First-principles data

Compound  Functional  Result
cubic beryllium selenide (110) covered by tetragonal zirconia(100)  r²SCAN+rVV10 with HSE06 band edges  valence offset (film less substrate) -3.13 eV; conduction offset (film less substrate) -0.769 eV
hexagonal Mo2GaC(0001) with a cubic dysprosium dihydride (111) overlayer, coincidence cell 2  r²SCAN+rVV10  work of separation 3.02 J/m²; shortest distance across 1.86 Å; contact potential -1.63 eV